Formula, Symmetry, System, Method, Remark, Result
gas-phase EI fragmentation pathway RuO3F2 + e⁻ → RuO3F + F⁺ + 2e⁻, -, -, CCSD(T)//ωB97X-D3(BJ), not checked against measurements; some of this molecule's thresholds have a large triples correction, 0 K thermochemical threshold energy 19.08 eV
gaseous LaBr3⁻, -, "doublet, anion of: lanthanum tribromide", ωB97X-D3(BJ), -, Hirshfeld charge on La 0.24 e; Hirshfeld charge q(Br) per atom -0.41 e; net Hirshfeld spin population at the La site 0.94; Hirshfeld ρs per Br atom 0.02
interstitial oxygen in amorphous indium gallium oxide (In:Ga = 1:2), -, "site relaxing to a peroxide at q = 0, first O: d(O–Ga) = 1.97, 1.99 Å, second O: d(O–Ga) = 2.13 Å, d(O–In) = 2.23 Å", DFT-r2SCAN, "a learned potential made the glass; not checked against measurements, and a related check on crystals missed; one site in one model", (2-/0) charge transition level above the VBM 1.00 eV
"a-InGaZnO4 (low density, 4.75 g/cc)", -, "O atom (bonded to 1 In, 2 Ga and 1 Zn; 2.92 Å from the defect) at an O vacancy holding one H (charge +1; as H on metal; the missing O was bonded to 2 In and 1 Zn; nearest metals In at 2.1 Å, Zn at 2.5 Å, In at 2.6 Å, Zn at 2.9 Å and Zn at 3.7 Å)", DFT-r2SCAN, such values missed their lab check; a learned potential made the glass, C_Q (e²qQ/h) of ¹⁷O 4.40 MHz; η (EFG) 0.74
clean (110) surface of molybdenum, -, "reaction Hthd → thd* + H* (by O-H scission; Hthd = 2,2,6,6-tetramethyl-3,5-heptanedione (enol)), lateral cell area 1.54 nm², under 10 Pa of gas", transition-state theory on rev-vdW-DF2//r2SCAN+rVV10, this method missed its lab check on sticking probabilities, "log10 of the net rate per site in s⁻¹ at 150 °C, ignoring competing reactions 4.3; log10 of the net rate per site in s⁻¹ at 250 °C, ignoring competing reactions 4.2; log10 of the net rate per site in s⁻¹ at 350 °C, ignoring competing reactions 4.2; log10 of the net rate per site in s⁻¹ at 450 °C, ignoring competing reactions 4.2"
LaPd2Ga, Pnma, axes c < b < a, DFT-r2SCAN, -, lattice parameter a 7.699 Å; length of lattice vector b 7.028 Å; lattice parameter c 5.874 Å
the gas-phase dissociative ionization e⁻ + AsMe2 → AsMe + CH3⁺ + 2 e⁻, -, -, ωB97M-V//ωB97X-D3(BJ), not checked against measurements, 0 K thermochemical threshold energy 12.30 eV
baddeleyite (ZrO2), -, "C_i defect, charge +2, C1 symmetry, local vibrational mode: the 3rd highest of 3", DFT-r2SCAN, "its lab check passed, but had no case like this; may lie within the host's longitudinal optical band", harmonic vibrational frequency 839 cm^-1; vibrational frequency in the harmonic approximation with the defect's C labelled as ¹³C rather than ¹²C 836 cm^-1
4H-SiC (P63mc) at a substitutional Sb doping level of 7.6×10²⁰/cm³ (1.56% of Si lattice sites), -, "uncharged dopants in a regular array, each on a hexagonal site next to 4 carbon atoms, r2SCAN lattice as before doping, 3m symmetry at the dopant, SOC ignored", LAK on r2SCAN geometries, "the same calculation in HSE06 missed its lab check; another form is close in energy, and other methods may prefer it", optical effective mass of the undoped host in the rigid-band approximation at the same electron concentration 0.433 mₑ; unscreened plasma energy of the undoped host in the rigid-band approximation at the same electron concentration 1.55 eV
PdSn4, Ccce, "r2SCAN structure, axes c < a < b", LAK, -, "resistivity–mean free path product for transport along a, constant-λ approximation 19.2 ×10⁻¹⁶ Ω m²; b-axis ρ₀λ figure of merit in the constant-mean-free-path approximation 22.9 ×10⁻¹⁶ Ω m²; (ρ₀λ)_c, constant mean free path 19.9 ×10⁻¹⁶ Ω m²; ρλ (constant λ, from direction-averaged σ) 20.5 ×10⁻¹⁶ Ω m²"
4H-SiC, P63mc, "interstitial B, 4H polytype, charge +2, spin 1/2, about C3v symmetry, nucleus: Si with 4 C at 1.87 to 2.02 Å, 3.67 Å from the atom with the most spin, mean of 3 alike", r2SCAN on HSE06 geometries, the isotropic part lacks core polarization, ²⁹Si a_iso -26.9 MHz; anisotropic ²⁹Si hyperfine constant b (A∥ = a + 2b) -2.62 MHz
amorphous In-Ga-Zn-O (In:Ga:Zn = 3:1:2), -, "O atom (bonded to 1 Ga and 2 Zn; to 2 Ga and 1 Zn without the defect; 2.90 Å from the defect) at an O vacancy holding one H (charge +1; as H on metal; the missing O was bonded to 1 In, 1 Ga and 2 Zn; nearest metals Ga at 1.7 Å, In at 2.2 Å, Zn at 2.9 Å, Zn at 3.0 Å and Zn at 3.0 Å)", DFT-r2SCAN, such values missed their lab check; a learned potential made the glass; includes a lasting rearrangement of the glass, C_Q (e²qQ/h) of ¹⁷O 4.82 MHz; η (EFG) 0.39
reaction CoCp(CO)* → Co(CO)* + (Cp)* on Co/Si-terminated CoSi(100), -, -, RPBE//rev-vdW-DF2, -, "intrinsic activation energy of the surface step, from the adsorbed reactant 1.35 eV"
perovskite SrTiO3 with 4 Sr replaced by Ca in a supercell of 8 formula units, -, "one quasi-random cell, (110) film at -2% biaxial strain, space group Pm", DFT-PBEsol, not checked against measurements; for one orientation of the dopants, "minimum Γ-point optical phonon wavenumber (40-atom cell, without LO/TO splitting) 58 cm^-1; frequency of the hardest optical Γ mode in the 40-atom cell with no LO-TO correction 838 cm^-1"
NiSi, "Pnma, #62", -, RPBE on rescaled r2SCAN geometries, not checked against measurements, bulk Sharvin conductance per unit area in the [001] direction at 300 K 0.490 ×10¹⁵ S/m²
amorphous Si3N4 with 4.3 NH2 and 4.3 NH per nm², -, "reaction N-H* + Ru(tmm)(CO)3 → N-Ru(CO)3(tmm·H)* (Ru(tmm)(CO)3 = tricarbonyl(trimethylenemethane)ruthenium) at a full inhibitor layer of methanesulfonic acid (bound by MeSO3H + NH2* → CH3SO3* + NH3; 3.4 per nm²), less one molecule per cell,, 1.16 nm² cell", rev-vdW-DF2//r2SCAN+rVV10, not checked against measurements; its edge-sharing tetrahedra may be unusually reactive; one patch of a glass that a learned potential made; the slab has a lower form, "ETS relative to the separated reactants 1.41 eV; activation barrier from the adsorbed state 2.00 eV; inhibitor-induced shift in transition-state energy (inhibited minus uninhibited surface, each at its best site) 1.03 eV; reaction energy from the separated reactants to the adsorbed products 0.93 eV"